clean Ru(0001) vs. methylated amorphous SiO2 as a proxy for SiOCH, with Si-CH3 and OH densities of 2.8 and 1.4 nm⁻², initial uptake of bis(ethylcyclopentadienyl)ruthenium after the inhibitor butanoic acid (100 Pa; a full layer wherever it stays), P_prec = 10 Pa by transition-state theory on r2SCAN+rVV10 (no better than guessing on published processes) (remark: this method missed its lab check on sticking probabilities; first steps on ideal surfaces, not a film's selectivity; one patch of a glass that a learned potential made; the slab may have a lower form; this approach missed its lab check on selectivity; uptake on Ru(0001) is rough) -> log10[uptake rate on Ru(0001) / uptake rate on SiOCH] at 150 °C -17.9, log10[uptake rate on Ru(0001) / uptake rate on SiOCH] at 250 °C -15.6